Calculated properties

Q: What does GGA-PBEsol give for B1 germanium carbide?
A: The ΔHf is 1.13 eV atom⁻¹.

Q: What does GGA-PBE give for PdNiGeSi (space group Pmn2_1, #31)?
A: The ΔHf is -0.40 eV atom⁻¹.

Task: estimate the GGA-PBE result for Co2Cu2In3Al3 (space group Pm).
Answer: DOS within ~0.4 eV of EF 0.382 states/eV per atom

Q: What does GGA-PBE give for Hf2PtNiGe2 (space group R3m, #160)?
A: The hole effective mass (harmonic mean over directions) is 0.556 m_0.

Task: estimate the HSE06@PBE result for a sheet of HfS2.
Answer: electron affinity χ 5.48 eV

Task: estimate the LDA result for the Mg2ZnO3(001) surface (space group I4/mmm, #139) (12.7 Å thin film).
Answer: electron affinity χ 2.60 eV

Task: estimate the GGA-PBEsol result for ordered Sn0.25Si0.75O2 (space group C2/m, #12).
Answer: ΔHf -2.47 eV atom⁻¹

Q: What does GGA-PBE give for the Ga2AlPAs2(010) surface (space group Imm2, #44) (6.0 Å thin film)?
A: The electron affinity χ is 4.85 eV.

Q: What does LDA give for the (010) surface of PtNiGeSi (space group P21/m) (7.1 Å film)?
A: The WF is 5.01 eV.

Task: estimate the PET-OMAD-S (machine-learned potential) result for WGeSi (space group I4mm, #107).
Answer: ΔHf -0.22 eV atom⁻¹

Task: estimate the MACE-MPA-0 (machine-learned potential) result for Sn2PbGeSi8 (space group Cm).
Answer: bulk modulus B 68 GPa

Task: estimate the r²SCAN+rVV10 result for BiSb3S3Te3 (space group Cm, #8).
Answer: calculated largest eigenvalue gap in the neighborhood of the Fermi level 0.426 eV and calculated energy gap between occupied and unoccupied states 0.426 eV

Q: What does LDA give for the (11-20) surface of ZrVWC2 (space group R3m) (9.3 Å film)?
A: The DOS within ~0.2 eV of EF is 0.680 states/eV per atom.

Task: estimate the GGA-PBEsol result for a Fe(Mg) center (site 2 of 2) in ordered Mg0.75Cd0.25O (space group P4/mmm, #123) (-2% (001) epitaxial strain, dopant fraction 1/12).
Answer: total spin moment per cell 4.011 μB and highest spin magnetic moment among all atomic sites 3.527 μB

Task: estimate the GGA-PBEsol result for a neutral O(i) center in Mg2ZnSTe2 (space group P3m1, #156) (24-atom supercell, elemental reference states) (remark: doubtful: it includes the strain energy of another functional's geometry).
Answer: ΔEf -2.43 eV

Task: estimate the GGA-PBEsol result for the AuCu5(001) surface (space group P2/m, #10) (12.8 Å thin film).
Answer: DOS within ~0.2 eV of EF 0.282 states/eV per atom